Crystal, Symmetry, System, Functional, Remark, Surface energy [J/m2]
RhCoZnAl, #216, "(110) facet, 8.2 Å thin film", DFT-LDA, doubtful: it includes the strain energy of another functional's geometry, 2.67
La₄Sn₂O, #139, "(100) facet, 9.6 Å thin film", DFT-LDA, doubtful: it includes the strain energy of another functional's geometry, 0.99
ZrPt₂Si₂, #129, "(100) facet, 7.8 Å thin film", DFT (PBEsol), -, 1.90
Sc3Zr, P63/mmc, "(0001) surface, 10.1 Å film", SevenNet-0 (machine-learned potential), -, 1.04
MgIn₂As₂, #194, "(0001) facet, 8.6 Å thin film", HSE06 hybrid DFT, doubtful: it includes the strain energy of another functional's geometry, 0.88
Ti₄NbGa₃, #139, "(100) facet, 6.5 Å thin film", HSE06 hybrid DFT, doubtful: it includes the strain energy of another functional's geometry, 2.02
Al2CS, I-42d, "(110) surface, 10.6 Å film", HSE06 hybrid DFT, -, 1.59
Cs₂TiF₆, #225, "(110) facet, 12.7 Å thin film", optB88-vdW, doubtful: it includes the strain energy of another functional's geometry, 0.27
Ra2SrPtO6, Fm-3m, "(110) surface, 9.1 Å film", DFT (PBEsol), -, 0.96
YIrSi, Pnma, "(010) surface, 6.3 Å film", r2SCAN+SOC, doubtful: it includes the strain energy of another functional's geometry, 1.89
Ga₃AlBAs₅, #44, "(100) facet, 3.8 Å thin film", r2SCAN+D3(BJ), -, 0.72
NbAs₂, #12, "(110) facet, 9.3 Å thin film", MACE-MPA-0 (machine-learned potential), -, 1.40
Ba2Cu4Zn5, C2/m, "(100) surface, 5.1 Å film", r2SCAN meta-GGA, -, 0.72
Nb₄AlC₂P, #187, "(112̄0) facet, 7.9 Å thin film", BEEF-vdW, doubtful: it includes the strain energy of another functional's geometry, 2.58
L12 TiIr₃, #221, "(311) facet, 4.6 Å thin film", r2SCAN meta-GGA, -, 3.23
Ni₃In, #139, "(100) facet, 5.7 Å thin film", r2SCAN meta-GGA, doubtful: it includes the strain energy of another functional's geometry, 1.82